compound  symmetry  functional  mean Bader charge on manganese atoms [e]  mean Bader charge on cobalt atoms [e]  mean Bader charge on platinum atoms [e]
MnCoPt6  P4/mmm, No. 123  r²SCAN  1.13  0.79  -0.32